Computed values

At the rev-vdW-DF2 level, matlockite-type strontium fluoride iodide shows a work function difference ΔΦ between the two faces of a free-standing layer of 0.00 eV.